DFT results

With r2SCAN with independent particles and HSE06's gap, at 589 nm, we obtain for Nb2CdTl4O8 [C2, No. 5] a birefringence Δn at 589 nm for a photon energy below the direct gap of 0.142 and a refractive index at 589 nm (for photon energies below the direct gap) of 2.16. With r2SCAN, we obtain for copper germanide (Cu3Ge) [Fm-3m, No. 225] a density ρ of 8.78 g cm⁻³, an energy above the convex hull of competing phases of 66 meV atom⁻¹, an atomization energy per atom of 3.82 eV per atom and a D(EF) of 0.22 per eV per atom. With r2SCAN, we obtain for TaTiO4 [Pmn21, No. 31] a bulk modulus B0 of 197 GPa. Calculations on In4Ge(PF6)4Cl2 [C2] with r2SCAN+rVV10 yield a mean atomic volume of 16.8 A^3/atom. With r2SCAN+U, we obtain for MgMn2O4 [I41/amd] a calculated Eg^dir of 1.75 eV. Calculations on GaBeBO4 [R-3, No. 148] with HSE06 yield a calculated band gap of 6.28 eV. With r2SCAN+rVV10, we obtain for Te7S2 [C2, No. 5] a bulk modulus B0 of 19 GPa. Calculations on hexavanadium tridecaoxide (V6O13) [Fmmm, No. 69] with r2SCAN yield a heat of formation of -2.58 eV per atom. When V6O13 (C2/m) is measured, the formation enthalpy is -4420 kJ/mol, or -2.41 eV/atom (298 K). Calculations on titanium dioxide-II with HSE06 yield a calculated Eg^dir of 4.27 eV. Measurements on TiO2 (anatase, I41/amd) find a smallest direct gap of 3.5 eV. Calculations on TiMn2O6 [C2/m, No. 12] with r2SCAN+U yield a heat of formation of -2.31 eV per atom. With r2SCAN+U, we obtain for MgVSiO4 [Pnma] (remark: without scattering by spins) a κL along a at 300 K (BTE, r2SCAN+U) of 7.65 W/(m·K), a b-axis lattice thermal conductivity κl at T = 300 K from Boltzmann transport theory at the r²SCAN+U level of 12.02 W/(m·K), a phonon thermal conductivity in the c direction at 300 K from the BTE with r2SCAN+U force constants of 15.64 W/(m·K), a maximum directional κL at 300 K from the r2SCAN+U phonon Boltzmann transport equation of 15.64 W/(m·K) and an orientation-averaged κph at 300 K with all elements monoisotopic (Boltzmann transport, r2SCAN with a Hubbard U correction) of 11.93 W/(m·K). With rev-vdW-DF2, we obtain for AgTe2 [P-3m1, No. 164] a magnetization M of 0.00 μB/atom. Calculations on NiMgO2 [R-3m, No. 166] with r2SCAN+U (remark: without LO-TO splitting) yield a highest optical phonon frequency at Γ of 569 1/cm. With r2SCAN, we obtain for FeCo2Ge2 [Pmma] a mean atomic volume of 12.6 A^3/atom. Calculations on CuSn2SbTe3Se [R3m] with r2SCAN yield a mean atomic volume of 29.0 A^3/atom. Calculations on half-Heusler titanium cobalt antimonide [F-43m, No. 216] with r2SCAN yield a magnetization M of 0.00 μB/atom.